| Compound | System | Theory | Remark | Result |
|---|---|---|---|---|
| formation of [Al(C5H9NO2)(OH)(H2O)4]²⁺ from [Al(H2O)6]³⁺ and C5H8NO2⁻ in aqueous solution with release of H2O | ligand, in any protonation state: L-prolinate | r2SCAN-D4/SMD//B3LYP-D4 with no outer waters | the same calculation in ωB97M-V/SMD missed its lab check; the method's mean absolute error on like measurements is 8.8 log units | base-10 logarithm of the binding constant K at 25 °C 20.6 |
| complex formation in water (C2H2N3⁻ + [Bi(H2O)8]³⁺ ⇌ [Bi(C2H3N3)(OH)(H2O)4]²⁺ + 3 H2O) | ligand, in any protonation state: 1,2,4-triazole | LC-ωPBE-D3(BJ)/SMD//B3LYP-D4 with no outer waters | the same calculation in ωB97M-V/SMD missed its lab check; the method's mean absolute error on like measurements is 8.8 log units | base-10 logarithm of the binding constant K at 25 °C 18.8 |
| displacement of one H2O from aqueous [Ga(H2O)6]³⁺ by Br⁻ to form [GaBr(H2O)5]²⁺ | - | ωB97M-V/SMD//B3LYP-D4 with 12 explicit outer waters plus a DLPNO-CCSD(T) correction found without them | the same calculation in ωB97M-V/SMD missed its lab check; the method's mean absolute error on like measurements is 2.3 log units | base-10 logarithm of the binding constant K at 25 °C -0.9 |
| reaction [Ni(H2O)6]²⁺ + CH5N ⇌ [Ni(CH5N)(H2O)5]²⁺ + H2O in aqueous solution | ligand, in any protonation state: methylamine | ωB97M-V/SMD//B3LYP-D4 with no outer waters | this method missed its lab check; the method's mean absolute error on like measurements is 8.1 log units | base-10 logarithm of the binding constant K at 25 °C 4.9; ΔrG° at 25 °C -28.2 kJ/mol |
| [Cu(NH3)5]²⁺(aq) + NH3(aq) ⇌ [Cu(NH3)6]²⁺(aq) | - | r2SCAN-D4/SMD//B3LYP-D4 with 12 explicit outer waters | the same calculation in ωB97M-V/SMD missed its lab check; the method's mean absolute error on like measurements is 1.9 log units | base-10 logarithm of the binding constant K at 25 °C -3.0 |
| displacement of one H2O from aqueous [CeF(H2O)7]³⁺ by F⁻ to form [CeF2(H2O)6]²⁺ | - | r2SCAN-D4/SMD//B3LYP-D4 with no outer waters | the same calculation in ωB97M-V/SMD missed its lab check; the method's mean absolute error on like measurements is 8.8 log units | base-10 logarithm of the binding constant K at 25 °C 28.3 |
| aqueous equilibrium [Co(HO2)2(H2O)3] + HO2⁻ ⇌ [Co(HO2)3(H2O)3]⁻ | ligand, in any protonation state: peroxide | ωB97M-V/SMD//B3LYP-D4 with 12 explicit outer waters | this method missed its lab check; the method's mean absolute error on like measurements is 1.8 log units | base-10 logarithm of the binding constant K at 25 °C 5.6; ΔrG° at 25 °C -32.1 kJ/mol |
| reaction of [Fe(H2O)6]²⁺ with C2H7NO in water to give [Fe(C2H7NO)(H2O)4]²⁺ and 2 H2O | ligand, in any protonation state: ethanolamine | LC-ωPBE-D3(BJ)/SMD//B3LYP-D4 with no outer waters | the same calculation in ωB97M-V/SMD missed its lab check; the method's mean absolute error on like measurements is 8.8 log units | base-10 logarithm of the binding constant K at 25 °C 7.2 |
| complexation reaction [Sc(H2O)7]³⁺ + SO4²⁻ = [Sc(SO4)(H2O)5]⁺ + 2 H2O in water | ligand, in any protonation state: sulfate | LC-ωPBE-D3(BJ)/SMD//B3LYP-D4 with no outer waters | the same calculation in ωB97M-V/SMD missed its lab check; the method's mean absolute error on like measurements is 8.8 log units | base-10 logarithm of the binding constant K at 25 °C 18.9 |
| aqueous equilibrium [InF2(H2O)4]⁺ + F⁻ ⇌ [InF3(H2O)4] | - | ωB97M-V/SMD//B3LYP-D4 with no outer waters | this method missed its lab check; the method's mean absolute error on like measurements is 8.1 log units; a structure keeps a stray imaginary mode | base-10 logarithm of the binding constant K at 25 °C 13.4; ΔrG° at 25 °C -76.5 kJ/mol |
| aqueous equilibrium [CdF3(H2O)2]⁻ + F⁻ ⇌ [CdF4]²⁻ + 2 H2O | - | DLPNO-CCSD(T)/CBS//B3LYP-D4 plus ωB97M-V/SMD solvation with no outer waters | the same calculation in ωB97M-V/SMD missed its lab check; the method's mean absolute error on like measurements is 9.5 log units | base-10 logarithm of the binding constant K at 25 °C 9.5 |
| the aqueous equilibrium [Co(H2PO4)(H2O)5]⁺ + H2PO4⁻ ⇌ [Co(H2PO4)2(H2O)4] + H2O | ligand, in any protonation state: phosphate | ωB97M-V/C-PCM//B3LYP-D4 with no outer waters | the same calculation in ωB97M-V/SMD missed its lab check | base-10 logarithm of the binding constant K at 25 °C 10.3 |